Computed values

With PET-OMat-S (machine-learned potential), we obtain for the (11-20) surface of VCoNiSi3 (R3m) (5.7 Å thick film) a surface energy of 1.93 J/m².
Calculations on the (10-10) surface of CaMg2 (P63/mmc) (16.2 Å film) with PBEsol yield a surface energy of 0.70 J/m².
Calculations on the (010) surface of ordered Ga0.5Al0.5As0.5Sb0.5 (Cm) (8.4 Å thick film) with PBE yield a surface energy of 0.45 J/m².
With RPBE, we obtain for the (001) surface of LaMnSi2 (Cmcm) (4.0 Å thick film) (remark: doubtful: it includes the strain energy of another functional's geometry) a surface energy of 1.25 J/m².
With PBEsol, we obtain for the (110) surface of MnAl (P4/mmm) (15.5 Å film) a surface energy of 2.20 J/m².
With PBEsol, we obtain for the (11-20) surface of ScInO3 (R3c) (8.1 Å film) a surface energy of 1.43 J/m².
Calculations on the (001) surface of ZrB12 (Fm-3m) (3.7 Å film) with r2SCAN (remark: doubtful: it includes the strain energy of another functional's geometry) yield a surface energy of 3.85 J/m².
Calculations on the (001) surface of InAlO3 (C2/m) (5.9 Å thick film) with PBE yield a surface energy of 1.15 J/m².
With PET-MAD-S 1.6 (machine-learned potential), we obtain for the (11-20) surface of In2AlAsSb2 (P3m1) (8.8 Å thick film) a surface energy of 0.44 J/m².
With CHGNet 0.3.0 (machine-learned potential), we obtain for the (100) surface of BaFe2P2O8 (P-1) (4.0 Å film) (remark: doubtful) a surface energy of 0.34 J/m².
Calculations on the (110) surface of NbN (I41md) (5.1 Å film) with BLYP (remark: doubtful: it includes the strain energy of another functional's geometry) yield a surface energy of 2.21 J/m².
Calculations on the (110) surface of TiCo (Pm-3m) (10.4 Å film) with MEAM (force field) yield a surface energy of 2.80 J/m².
Calculations on the (110) surface of LaTaN2F2 (Cmc21) (3.7 Å thick film) with SevenNet-l3i5 (machine-learned potential) yield a surface energy of 0.19 J/m².
With PBEsol, we obtain for the (001) surface of SrPtIn2 (Cmcm) (16.0 Å film) (remark: doubtful: it includes the strain energy of another functional's geometry) a surface energy of 1.10 J/m².
Calculations on the (11-20) surface of CrFeTe2 (P-3m1) (4.0 Å film) with SevenNet-0 (machine-learned potential) yield a surface energy of 0.19 J/m².
With PET-MAD-S 1.6 (machine-learned potential), we obtain for the (010) surface of TaNb5P6 (Imm2) (5.0 Å film) a surface energy of 2.75 J/m².